Within r2SCAN, an O atom (bonded to 3 Ga; 2.85 Å from the defect) at interstitial H (charge -1; as H on metal; nearest metals In at 1.7 Å, Ga at 2.5 Å, Ga at 2.6 Å, Ga at 3.3 Å and Ga at 3.3 Å) in amorphous In-Ga-Zn-O (In:Ga:Zn = 2:2:1) (remark: such values missed their lab check; a learned potential made the glass; the structure isn't a minimum in HSE06; usually not the lowest form at this charge) is found to have an electric quadrupole coupling constant C_Q of the O-17 nucleus of 6.33 MHz and a η (EFG) of 0.18.
an O vacancy near the interface of monoclinic HfO2(001) on amorphous SiO2 (2.5 Å into the monoclinic HfO2 from interface 1, at a site bonded to 4 Hf) was studied in HSE06 (remark: one site in one model; this method missed its lab check; includes rebonding), where its ΔQ (+2/0) equals 13.0 amu^½ Å.
the surface step NH3* + I* ⟶ NH2* + HI* on Al3Ti(110) terminated by Al was studied in harmonic transition-state theory on rev-vdW-DF2 (remark: this method missed its lab check on barriers), where its log10 of the site-normalized backward rate constant in s⁻¹ at unit coverages, 300 °C equals 9.1.
gaseous Rh(CO)4 was studied in ωB97M-V//PBE0-D3(BJ), where its ground-state spin multiplicity equals 2.
Within HSE06-D3(BJ)//r2SCAN+rVV10, the reaction AsH2C(CH3)3(g) → AsHC(CH3)3* + H* (dissociative adsorption) at the two atoms of one dimer (bare Si and bare Si) on otherwise H-covered Si(001)-2×1 (2.36 nm² cell) (remark: not checked against measurements) is found to have an E_ads before reaction (negative = bound) of -1.51 eV and an energy of the product relative to the separated reactants of -2.88 eV.
one additional C atom incorporated in an amorphous Ti42Si8N50 matrix (in one cell, at the highest saddle of the easiest endless path, with nearby atoms N 1.86, Ti 1.98, Ti 2.00, Ti 2.10, Ti 2.50 Å away, without zero-point energy) was studied in r2SCAN (remark: not checked against measurements; the glass itself settled at a saddle, which makes this unsure; for H in metallic glasses such barriers are mostly above the measured ones; a learned potential made the glass), where its activation energy of permeation (per atom, from diamond) equals 3.18 eV and its diffusion energy barrier equals 3.47 eV.
interstitial hydrogen close to the interface of amorphous Al2O3 with the (001) face of In2O3 in the bixbyite structure (depth of 4.9 Å in amorphous Al2O3 from interface 2, 1 O neighbor(s) in charge state +1, 2 Al neighbor(s) in charge state -1) was studied in HSE06 (remark: one site in one model), where its integrated spin density in charge state +1 equals 0.00 μ_B, its nearest-neighbor distance of the H atom, to O, charge state +1 equals 0.961 Å and its intrinsic atomic orbital charge, H atom, q = +1 equals 0.40 e.
an extra Ru atom in amorphous La2Si2O7 (Fermi level at mid-gap) was studied in HSE06 on r2SCAN geometries (remark: not checked against measurements; a learned potential made the glass), where its preferred charge state equals 2 e.
the gas-phase reaction SnH3(OiPr) → SnH2(OiPr) + H was studied in a collision-limit estimate on ωB97M-V//PBE0-D3(BJ) (remark: not checked against measurements), where its log10(k∞,max/s⁻¹) at 200 °C equals -17.3, its log10(k∞,max/s⁻¹) at 300 °C equals -11.3 and its log10(k∞,max/s⁻¹) at 400 °C equals -7.1.
Si-Ge bond breaking by F⁻(aq) in SiGe modeled as a SiH(GeH3)2-GeH3 cluster (3 extra explicit H2O, [etchant] = 1 M, associative pathway) was studied in r2SCAN-D4/SMD//B3LYP-D4 (remark: this method missed its lab check; the change with temperature is unreliable; ωB97M-V's barriers for Ge and SiGe are far above those from measured etch rates), where its log₁₀(k_TST/s⁻¹) per bond (80 °C, [etchant] = 1 M) equals -1.8.
Within PBEsol, Ru_3 adsorbed on pristine β-Mo2N(001) (remark: the same calculation in r2SCAN+rVV10 missed its lab check; reactions weren't searched for, so a lower one may exist) is found to have a relative energy of the surface-bond-cleaving geometry versus the lowest-lying intact geometry of -1.22 eV.
the reaction Ru(EtCp)(dmpd)* → Ru(EtCp)* + dmpd* on Ru(0001) precovered with 0.6 dmpd per nm² (1.59 nm² cell, dmpd: 2,4-dimethylpentadienyl) was studied in harmonic transition-state theory on rev-vdW-DF2 (remark: this method missed its lab check on clean surfaces' barriers; the path may rise further; any barrier to entering the layer is left out; only an estimate, as no saddle converged; may be too fast, as any rise to the separated fragments isn't counted; further bonds break past the saddle), where its common logarithm of the reaction probability per surface collision from the gas phase at 300 °C, layer blocking not included equals -1.9.
Within RPBE//rev-vdW-DF2, NH3 on Rh(111) with 6.0 preadsorbed NH per nm² (1.01 nm² of surface per periodic cell) (remark: the same calculation in rev-vdW-DF2 missed its lab check on clean surfaces) is found to have a chemisorption or physisorption energy (negative if bound) of -0.05 eV and a ΔE_ads relative to the clean surface (positive = weaker adsorption) of 0.54 eV.
A Ga atom (bonded to 5 O; to 6 O without the defect; 2.52 Å from the defect) at interstitial H (charge +1; as a hydroxyl; nearest metals Ga at 2.5 Å, Ga at 2.5 Å, Ga at 2.7 Å, Ga at 2.7 Å and Ga at 2.8 Å) in amorphous In-Ga-Zn-O (In:Ga:Zn = 1:4:1) was studied in LAK on r2SCAN geometries (remark: such values missed their lab check; a learned potential made the glass), where its quadrupole interaction constant C_Q of the ⁷¹Ga nucleus equals 16.9 MHz.
HfO2 in the polar orthorhombic Pca2_1 phase ((111) film, equibiaxial strain -3%, lowest known unconstrained path from this search for polarization switching in 32 f.u.) was studied in HSE06 on r2SCAN+rVV10 geometries (remark: not checked against measurements; the path passes a structure below both polar states), where its activation barrier for ferroelectric switching equals 23.1 meV per formula unit.
Within PBE0-D3(BJ), the gas-phase reaction GaMe2(Me-amd) → GaMe(Me-amd) + Me (Me-amd: N,N'-dimethylacetamidinato) is found to have a Ga-C internuclear distance to the outgoing ligand in the undissociated reactant of 1.962 Å, a total WMBO to the leaving ligand of 0.86, a compliance-based force constant of the bond that breaks of 230 N/m, an atoms-in-molecules (AIM) charge on the leaving ligand in the reactant of -0.44 e and an electronic dissociation energy to frozen fragments of 365 kJ mol⁻¹.
Within PBEsol, perovskite SrTiO3 ((110) film clamped to the lattice of CaRuO3, space group Imm2, pseudocubic axes a ≤ b, single domain at 0 K and fixed strain) (remark: the same calculation in r2SCAN+rVV10 missed its lab check; functionals disagree over twofold along one direction; functionals disagree on whether it's polar; the cell is polar, so this may be a frozen ferroelectric's response; omits the quantum motion that keeps real SrTiO3 non-polar) is found to have a smallest principal component of the static permittivity tensor of 125, an intermediate principal static dielectric constant of 332 and a static dielectric constant κ along the highest-permittivity principal axis of 467.
the reaction Ta(N(CH3)2)3(NH3)* → Ta(N(CH3)2)2(NH3)* + N(CH3)2* on N-terminated ε-TaN(10-11) was studied in harmonic transition-state theory on RPBE//rev-vdW-DF2, where its log10 of the forward rate constant in s⁻¹ at 200 °C equals 9.2, its log10 of the forward rate constant in s⁻¹ at 300 °C equals 9.9, its log10 of the forward rate constant in s⁻¹ at 400 °C equals 10.4 and its log10 of the site-normalized backward rate constant in s⁻¹ at unit coverages, 300 °C equals -0.7.
Within HSE06 on r2SCAN geometries, an In atom (bonded to 6 O; to 5 O without the defect; 2.84 Å from the defect) at an O vacancy holding one H (charge -1; as H on metal; the missing O was bonded to 4 In; nearest metals In at 1.8 Å, In at 2.0 Å, In at 2.6 Å, In at 2.8 Å and In at 3.4 Å) in amorphous In-Ga-Zn-O (In:Ga:Zn = 4:1:1) (remark: such values missed their lab check, which had only other elements; a learned potential made the glass; it may ionize in a larger cell; metals trap two of the electrons, and in HSE06 such forms are almost never as stable as charge +1) is found to have a C_Q (e²qQ/h) of ¹¹⁵In of 314 MHz.
A surface Al atom (bonded to 6 Ru and Al, and to O of the adsorbate; 0.1 Å above the adsorbate-free surface's top heavy atom) beside reacted NO (split into N (on Al and Ru) and O (on Al and Ru)) on clean RuAl(110) (adsorbed at an areal density of 1.00/nm²) was studied in PBEsol ΔSCF on r2SCAN+rVV10 geometries (remark: its lab check passed, but had no case like this; its calibration, in a metal, may not carry over; other products may be lower), where its EB(Al 2p3/2) (EF = 0, calibrated to one experimental line) equals 72.14 eV.
a freestanding (001)-oriented HfO2 thin film 6 cation layers thick, cut from the ferroelectric orthorhombic Pca2_1 phase (polar axis c, 1×2 cell, with 2 × (OH⁻ added on the positive face and H⁺ added on the negative face), doped with 1 Ti for Hf per 52 Å² cell, dopants in the middle layers) was studied in LDA on r2SCAN+rVV10 geometries (remark: not checked against measurements; sensitive to the arrangement of H; its sign can depend on which middle layer the dopants took), where its doping-induced shift of the vacuum level at the positive polar face relative to that at the negative polar face equals -0.01 eV.
Within PBEsol on HSE06 geometries, N on O's site in wurtzite ZnO [P63mc] (charge +1, spin 1, about C1 symmetry, nucleus: O with 4 Zn at 1.95 to 1.99 Å, 3.17 Å from the atom with the most spin) (remark: this charge is never the stable one) is found to have an isotropic part of the ¹⁷O hyperfine tensor of -1.43 MHz, an axial component of the ¹⁷O hyperfine tensor, (A∥ − A_iso)/2 of -3.64 MHz, a nuclear quadrupole coupling constant of ¹⁷O of -0.73 MHz and a Voronoi spin population of the atom of 0.043 electrons.
the gas-phase dissociative electron attachment e⁻ + SnCl3(NHtBu) → SnCl3⁻ + NHtBu was studied in ωB97M-V//ωB97X-D3(BJ) (remark: not checked against measurements), where its 0 K thermochemical threshold energy equals -1.20 eV.
The reaction O-HfCl3* + N2H4 → O-HfCl2(NHNH2)* + HCl (co-reactant's ligand exchange; following O-H* + HfCl4 → O-HfCl3* + HCl; the grafted Hf is bonded to one O and one OH of the surface) on silanol-terminated SiO2(101) in the α-cristobalite structure, αOH = 4.9 OH/nm² (single silanols only) (cell cross-section 1.63 nm² parallel to the surface) was studied in transition-state theory on ωB97M-V//r2SCAN+rVV10 (remark: r2SCAN+rVV10 missed its lab check on barriers; the products lie above the transition state; the saddle may be that of another motion), where its base-10 logarithm of the per-site rate (s⁻¹, per free site) of barrier crossing from the gas at 1 Torr and 300 °C equals -1.2, its base-10 logarithm of the per-site rate (s⁻¹, per free site) of barrier crossing from the gas at 1 Torr and 400 °C equals -0.8, its log₁₀ of the first-order rate constant for reaction from the adsorbed state, in s⁻¹, at 100 °C equals -7.9, its log₁₀ of the first-order rate constant for reaction from the adsorbed state, in s⁻¹, at 200 °C equals -3.3, its log₁₀ of the first-order rate constant for reaction from the adsorbed state, in s⁻¹, at 300 °C equals -0.3 and its log₁₀ of the first-order rate constant for reaction from the adsorbed state, in s⁻¹, at 400 °C equals 1.8.
Within PBEsol, off-center F_Al in Mo3Al [Pm-3n] (remark: not checked against measurements) is found to have a relative formation energy of F (most stable site = 0) under extreme Mo-rich conditions, at which a native defect forms at no energy cost of 0.00 eV, a relative formation energy of F (most stable site = 0) under extreme Al-rich conditions, at which a native defect forms at no energy cost of 1.80 eV and an E_f − E_f,min for F sites at mid-range chemical potentials of 0.53 eV.
Within transition-state theory on r2SCAN+rVV10, Rh/TiN(100) (single adatom, bare surface) (remark: this method missed its lab check on barriers; the program warned about an electronic state) is found to have a single-path hopping rate in the most favourable direction at 25 °C of 30000 s⁻¹, a single-path hopping rate in the most favourable direction at 100 °C of 890000 s⁻¹, a single-path hopping rate in the most favourable direction at 250 °C of 4.2e+07 s⁻¹ and a single-path hopping rate in the most favourable direction at 400 °C of 3.6e+08 s⁻¹.
the transition state in the aqueous cleavage of the Zn-O bond of Zn(OH)(H2O)2-OZn(OH)(H2O)2 (a cluster model of an oxide of In, Ga, Zn or Sn, such as IGZO or ITO) by water (3 further explicit waters, in pure water, hydrolysis; at this point: Zn-O breaks) was studied in ωB97M-V/SMD//B3LYP-D4, where its Zn(central)–O(leaving) Wiberg index equals 0.04, its IAO charge on the central Zn atom equals 1.54 e and its IAO charge on the leaving O equals -1.07 e.
the gas-phase oxidative addition Ir(acac) + H2 → IrH2(acac) (acac: acetylacetonate) was studied in ωB97X-D3(BJ), where its distance between the formerly bonded H atoms in the product equals 1.58 Å, its Mayer BO of the ruptured H-H bond at the product geometry equals 0.08, its r(Ir–H) for the bond formed in the product equals 1.56 Å, its Mayer bond order between the newly bonded Ir and H atoms in the product equals 0.90 and its Hirshfeld charge on Ir in the product equals 0.14 e.
Within PBEsol + transition-state theory with r2SCAN vibrations, the Al adatom on Au-terminated fluorite AuAl2(100) (bulk-truncated surface, most stable termination) (remark: the same calculation in r2SCAN missed its lab check on pure metals' adatoms; its lowest form is 2 × Al vacancy plus 3 × Al adatom; may not be converged with the cell's size; this ideal face wouldn't be stable in equilibrium) is found to have a log10[D_defect (cm²/s)] at T = 300 °C of -10.5.
Within r2SCAN, an O atom (bonded to 2 In and 1 Ga; 3.66 Å from the defect) at interstitial H (charge -1; as H on metal; nearest metals Zn at 1.7 Å, Ga at 1.9 Å, Zn at 2.6 Å, Ga at 2.9 Å and In at 3.0 Å) in amorphous In-Ga-Zn-O (In:Ga:Zn = 1:2:1) (remark: not checked against measurements; a learned potential made the glass; usually not the lowest form at this charge; includes a lasting rearrangement of the glass; without the cell's charged background, about 0.2 eV higher per unit of positive charge; with the core hole its sign may differ) is found to have an O 1s binding energy shift without final-state effects, relative to the O average in the defect-free film of -0.20 eV and an initial-state O 1s core-level shift (CLS) from the same atom's binding energy in the pristine structure of 0.12 eV.
The reaction [C5H7O2]* + AlMe2(OiPr) → Me* + [C5H7O2]AlMe(OiPr)* (AlMe2(OiPr) = isopropoxodimethylaluminium) at a full inhibitor layer of acetylacetone (enol) (bound by Hacac + OH* → C5H7O2* + H2O; 3.6 per nm²), less one molecule per cell, on amorphous Al2O3 with 7.2×10¹⁴ OH/cm² (cell footprint 1.11 nm²) was studied in r2SCAN+rVV10 (remark: one patch of a glass that a learned potential made; the slab has a lower form), where its net Bader charge of the reacting O atom at the TS equals -1.37 e and its net Bader charge of the reacting C atom at the TS equals -0.73 e.
An O atom (neighbours In at 2.03 Å (which has 4 O), In at 2.12 Å (5 O), In at 2.25 Å (5 O), In at 2.30 Å (6 O); 1.85 Å from the defect) at an O vacancy (charge +2; the missing O was bonded to 2 In and 1 Zn; nearest metals In at 2.3 Å, In at 2.4 Å, Zn at 2.8 Å, In at 2.8 Å and In at 3.1 Å) in amorphous In-Ga-Zn-O (In:Ga:Zn = 2:1:2) was studied in HSE06 ΔSCF on r2SCAN geometries (remark: not checked against measurements; a learned potential made the glass; without the cell's charged background, about 0.2 eV higher per unit of positive charge), where its O 1s BE shift vs. mean O BE of the defect-free film equals 0.73 eV.